Simulation summary

Within CCSD(T)//ωB97X-D3(BJ), the gas-phase dissociation BCl3(NMe3) → BCl3 + NMe3 (remark: not checked against measurements) is found to have a ΔE_diss(0 K) of 1.43 eV.
Mn(OH)(hfac)(g) → Mn(OH)(g) + hfac(g) (hfac: hexafluoroacetylacetonato) was studied in PBE0-D3(BJ)//ωB97X-D3(BJ) (remark: not checked against measurements), where its ΔE_diss(0 K) equals 4.60 eV.
the gas-phase dissociation Fe(C2Me2)(CO)4 → Fe(CO)4 + MeC≡CMe (C2Me2: 2-butyne) was studied in ωB97M-V//ωB97X-D3(BJ) (remark: not checked against measurements; the double hybrid and the other functionals disagree; a ground state's spin is unsure), where its ΔE_diss(0 K) equals 0.99 eV.
the gas-phase dissociation Mg(NH2)(OtBu) → Mg(NH2) + OtBu was studied in CCSD(T)//ωB97X-D3(BJ) (remark: not checked against measurements), where its ΔE_diss(0 K) equals 4.35 eV.
the gas-phase dissociation ZrCl3(hmds) → ZrCl2(hmds) + Cl (hmds: bis(trimethylsilyl)amido) was studied in B2GP-PLYP-D3(BJ)//ωB97X-D3(BJ) (remark: not checked against measurements), where its ΔE_diss(0 K) equals 5.06 eV.
the gas-phase dissociation VEt3(OH) → VEt2(OH) + C2H5 was studied in r²SCAN-D4//ωB97X-D3(BJ) (remark: not checked against measurements), where its ΔE_diss(0 K) equals 2.06 eV.
Within CCSD(T)//ωB97X-D3(BJ), the gas-phase dissociation InBr3(NHMe2) → InBr3 + HNMe2 (remark: not checked against measurements) is found to have a ΔE_diss(0 K) of 1.50 eV.
the gas-phase dissociation V(NtBu)F3 → VF3 + NtBu was studied in ωB97M-V//ωB97X-D3(BJ) (remark: not checked against measurements), where its ΔE_diss(0 K) equals 3.36 eV.
Within CCSD(T)//ωB97X-D3(BJ), the gas-phase dissociation Te(NHMe)(NEtMe) → Te(NEtMe) + NHMe (remark: not checked against measurements) is found to have a ΔE_diss(0 K) of 2.05 eV.
the gas-phase dissociation GeCl3(OEt) → GeCl2(OEt) + Cl was studied in CCSD(T)//ωB97X-D3(BJ) (remark: not checked against measurements), where its ΔE_diss(0 K) equals 3.96 eV.
the gas-phase dissociation Te(NEt2)(OH) → Te(NEt2) + OH was studied in r²SCAN-D4//ωB97X-D3(BJ) (remark: not checked against measurements), where its ΔE_diss(0 K) equals 2.59 eV.
Within r²SCAN-D4//ωB97X-D3(BJ), the gas-phase dissociation Cu(thd)2 → Cu(thd) + thd (thd: 2,2,6,6-tetramethyl-3,5-heptanedionato) (remark: not checked against measurements) is found to have a ΔE_diss(0 K) of 3.66 eV.
the gas-phase dissociation YEt2(NH2) → YEt2 + NH2 was studied in PBE0-D3(BJ)//ωB97X-D3(BJ) (remark: not checked against measurements), where its ΔE_diss(0 K) equals 4.12 eV.
the gas-phase dissociation Se(NH2)(OtBu) → Se(NH2) + OtBu was studied in B2GP-PLYP-D3(BJ)//ωB97X-D3(BJ) (remark: not checked against measurements), where its ΔE_diss(0 K) equals 2.31 eV.
the gas-phase dissociation SiMe2(NHtBu) → SiMe(NHtBu) + CH3 was studied in CCSD(T)//ωB97X-D3(BJ) (remark: not checked against measurements), where its ΔE_diss(0 K) equals 1.96 eV.
the gas-phase dissociation CrCp(CO)(NO) → Cr(CO)(NO) + Cp was studied in r²SCAN-D4//ωB97X-D3(BJ) (remark: not checked against measurements), where its ΔE_diss(0 K) equals 3.84 eV.
Within ωB97M-V//ωB97X-D3(BJ), the gas-phase dissociation Pt(CO)3(NMe3) → Pt(CO)2(NMe3) + CO (remark: not checked against measurements) is found to have a ΔE_diss(0 K) of 0.69 eV.
the reaction Mn(SiH₃)(CO)₅(g) → Mn(SiH₃)(CO)₄(g) + CO(g) was studied in B2GP-PLYP-D3(BJ)//ωB97X-D3(BJ) (remark: not checked against measurements), where its ΔE_diss(0 K) equals 2.39 eV.
the gas-phase dissociation Ru(MeCp)(NH2) → Ru(MeCp) + NH2 was studied in CCSD(T)//ωB97X-D3(BJ) (remark: not checked against measurements; some of this molecule's thresholds have a large triples correction), where its ΔE_diss(0 K) equals 4.16 eV.